Simulation summary

| Formula | Symmetry | Theory | Heat of formation [eV atom⁻¹] |
|---|---|---|---|
| hexagonal Sr$_{3}$Se$_{2}$O$_{9}$ | P6$_{3}$/mmc | r2SCAN | -1.89 |
| rhombohedral CuPt$_{2}$Li$_{6}$ | R-3m | r2SCAN | -0.39 |
| orthorhombic perovskite TcSrO$_{3}$ | Pnma | r2SCAN | -2.43 |
| Y3AlC3 | Pmma | r2SCAN+rVV10 | -0.53 |
| monoclinic Bi$_{16}$Al$_{31}$CoP$_{16}$ | C2 | r2SCAN+rVV10 | -0.27 |
| cubic IrBaSi | P2$_{1}$3 | r2SCAN | -0.75 |
| monoclinic Ru$_{4}$U$_{2}$Y$_{3}$ | C2/m | r2SCAN | -0.45 |
| SiSe | C2/m | r2SCAN+rVV10 | -0.28 |